Calculated properties

Crystal & Symmetry & System & Functional & Remark & Result \\
\hline
titanium trialuminide (TiAl3) & I4/mmm & Ru in solid solution, element-rich limits at μi = μi(pure element) or where a vacancy formation energy reaches zero, other compounds neglected & PBEsol on r2SCAN geometries & the same calculation in r2SCAN missed its lab check; this route is in doubt & equilibrium activation energy Q for diffusion via Al vacancies in the Ti-rich limit, measured from its lowest-energy site 2.71 eV; equilibrium activation energy for diffusion by the Al vacancy mechanism, relative to its most stable site (Al-rich limit) 5.12 eV \\
copper dialuminide (CuAl2) & I4/mcm & Li in solid solution, element-rich limits at μi = μi(pure element) or where a vacancy formation energy reaches zero, other compounds neglected & optB86b-vdW on r2SCAN geometries & the same calculation in r2SCAN missed its lab check; this route is in doubt & equilibrium activation energy Q for diffusion via Al vacancies in the Cu-rich limit, measured from its lowest-energy site 1.59 eV; equilibrium activation energy for diffusion by the Al vacancy mechanism, relative to its most stable site (Al-rich limit) 1.83 eV \\